Crystal	Symmetry	Functional	Theoretical band gap [eV]
CdDy2Pd2	P4/mbm, No. 127	HSE06	0.00